DFT results

- GdLiS2 [R-3m], with the lattice vectors of GdInS2: revPBE0 magnetic moment per atom 1.75 μB/atom
- RbPrTe2 [R-3m]: PBEsol+U+SOC magnetic moment per atom 0.48 μB/atom
- BeMnTe2 [I-42d]: TASK (remark: not the ground state) magnetic moment per atom 1.25 μB/atom
- VPt2Se6 [P-3m1]: LDA magnetic moment per atom 0.14 μB/atom
- TaOsAgO6 [P312]: r2SCAN+rVV10 magnetic moment per atom 0.22 μB/atom
- Fe3Pt [Immm]: revTPSS magnetic moment per atom 2.18 μB/atom [observed: Fe3Pt (Cu3Au type, Pm-3m): saturation moment per atom 2.24 μB (0 K, ordered state)]
- Rh4CoAl5 [P4/mmm]: r2SCAN+SOC magnetic moment per atom 0.05 μB/atom
- MnN2Se2 [P-3m1], +1.5% isotropic strain within the (0001) plane: PBEsol magnetic moment per atom 0.59 μB/atom